Simulation summary

TiIrPtAl in I-4m2
functional: DFT (r2SCAN)
EFG Vzz (Ir): -7.67 ×10²¹ V/m²
electric field gradient asymmetry η at the iridium nucleus: 0.00

Ca2CoRuO6 in P-1
functional: r²SCAN+U
hull distance: 35 meV/atom
ρ_calc: 4.96 g cm⁻³

ZnGeAsP in Cc
functional: DFT (r2SCAN)
u_rms(Zn) along a at 298 K: 0.098 Å
Zn rms displacement from equilibrium along b, ⟨u_b²⟩^(1/2), at 298 K: 0.098 Å
u_rms,∥c(Zn, 298 K): 0.100 Å
u_rms(Ge) along a at 298 K: 0.082 Å
Ge rms displacement from equilibrium along b, ⟨u_b²⟩^(1/2), at 298 K: 0.083 Å
u_rms,∥c(Ge, 298 K): 0.080 Å

CsTmZnSe3 in Cmcm, Gd on Tm's site, in the growth that favours it most
functional: r²SCAN+rVV10 with HSE06 band edges
energy of defect formation with the Fermi level at the gap centre: -0.01 eV

Ni2Mo3O8 in P63mc
functional: r²SCAN+D3
remark: D3 may have made this false
net magnetization: 0.31 μB per atom

ZrAuAl in Pnma
functional: DFT (r2SCAN)
spin-wave stiffness constant D: 554 meV Å²
exchange stiffness constant: 2.1 pJ/m

epsilon-Cu3Sb in Pmmn, neutral Sb vacancy, Sb-rich
functional: DFT (r2SCAN)
ΔEf without atomic relaxation: 1.33 eV

V3Co gate electrode on amorphous SiO2
functional: DFT (r2SCAN)
remark: a learned potential made the glass; the effective work function missed its lab check
work of separation W_sep without relaxation: 2.121 J/m2

Ba4NiOs2O12 in R-3m
functional: r²SCAN+U
magnitude of the Os quadrupole coupling constant: 117 MHz
maximum osmium nuclear quadrupole resonance (NQR) frequency: 58.6 MHz

FeIrAl2 in P4/mmm
functional: r²SCAN + SOC
magnetic anisotropy energy density: 1.17 MJ/m³
magnetocrystalline anisotropy (MCA): 0.38 meV per magnetic atom

LaCo5P2 in Immm
functional: r²SCAN + SOC
magnetic anisotropy energy density: 0.0065 MJ/m³
magnetocrystalline anisotropy (MCA): 0.0011 meV per magnetic atom

platinum disulfide in R-3m, H interstitial
functional: hybrid DFT (HSE06)
(+1/0) charge transition level above the VBM: 1.44 eV
(+1/0) charge transition level below the CBM: 0.64 eV
(0/-1) charge transition level above the VBM: 1.60 eV
(0/-1) charge transition level below the CBM: 0.48 eV